First-principles data

Compound & Case & Theory & Remark & Result \\
\hline
clean Ru(0001) & reaction [C4H9S]* + HfCp2Cl2 → Cl* + [C4H9S]Hf(C5H5)2Cl (HfCp2Cl2 = dichlorobis(cyclopentadienyl)hafnium) at a full inhibitor layer of butanethiol (bound by BuSH → C4H9S* + ½ H2; 5.7 per nm²), less one molecule per cell,, 1.57 nm² cell & rev-vdW-DF2//r2SCAN+rVV10 & not checked against measurements; a higher saddle may lie on the way; from a constrained structure, not a true saddle & ΔETS (vs. separated reactants) 2.91 eV; activation barrier from the adsorbed state 3.45 eV \\
a-Al2O3 (7.2 OH/nm²) & Mo(CO)6 adsorbed on a full inhibitor layer of pivalic acid (bound by tBuCOOH + OH* → C5H9O2* + H2O; 3.6 per nm²), 1.11 nm² cell, gas at 10 Pa & transition-state theory on rev-vdW-DF2//r2SCAN+rVV10 & not checked against measurements; one patch of a glass that a learned potential made; the slab has a lower form; with estimated vibrations & log10 of the equilibrium fractional coverage of the molecular (non-dissociated) precursor state at 250 °C, ignoring its reactions -10.4 \\